DFT results

Q: What does HSE06 give for the Na_In defect in ZnInGaO4 (indium gallium zinc oxide) (R3m, no. 160) (remark: a further charge may be stable)?
A: The highest stable charge is 0.00 e and the lowest stable charge is -2 e.

Q: What does r2SCAN+rVV10 with HSE06 band edges give for the Cu_i defect in trigonal tellurium (P3_121, no. 152) (remark: a lower state may be missing; this method missed its lab check)?
A: The highest stable charge is 1 e and the lowest stable charge is 0.00 e.

Q: What does HSE06 give for the Ni_i defect in zincblende aluminum phosphide (remark: a lower state may be missing; a further charge may be stable; this method missed its lab check)?
A: The highest stable charge is 1 e and the lowest stable charge is 0.00 e.

Q: What does DD-RSH-CAM give for the Sb_Ge defect in α-germanium selenide (remark: this method missed its lab check)?
A: The highest stable charge is 1 e and the lowest stable charge is -1 e.